{"compound": "hexagonal PdCrP", "space_group": "#189", "method": "DFT-r2SCAN", "imaginary part of the interband dielectric function at 0.5 eV": 20, "imaginary part of the interband dielectric function at 0.75 eV": 19, "imaginary part of the interband dielectric function at 1 eV": 20, "imaginary part of the interband dielectric function at 1.25 eV": 21, "imaginary part of the interband dielectric function at 1.5 eV": 24, "imaginary part of the interband dielectric function at 2 eV": 19}